- AlN [P63mc], cleavage through a sheet of interstitial Fe in the (10-10) plane, wurtzite structure, 1.62 Fe per nm² or 1 per 4 primitive cells of the plane, neutral cell, cut between atomic planes 1.79 Å apart, with Al and N outermost on both sides: DFT (r2SCAN) (remark: not checked against measurements) W_sep(with Fe) − W_sep(pure) per Fe atom for rigid cleavage -3.37 eV, critical cleavage stress σ_c for rigid separation 37.0 GPa, relative change in peak traction with respect to the pure crystal -17.0 %